{"formula": "SiS2", "sg": "P21/c", "xc": "r2SCAN+rVV10", "lowest Γ-point optical vibrational wavenumber [cm⁻¹]": 83, "highest optical phonon frequency for q → 0 including the nonanalytic term [cm⁻¹]": 623, "out-of-plane static dielectric constant": 4.11}